Compound; Symmetry; Method; Reflectance (450 nm) [%]; Reflectance (550 nm) [%]; Reflectance (633 nm) [%]; Reflectance (650 nm) [%]
Al2SrSi2; P6_3/mmc, #194; r²SCAN; 50; 44; 42; 41
InRhEr; P-62m, #189; r²SCAN; 54; 45; 48; 49
CaAuSb; P63mc; r²SCAN; 55; 59; 54; 52
Ce6Mg23Ge; Fm-3m; r²SCAN; 63; 59; 61; 61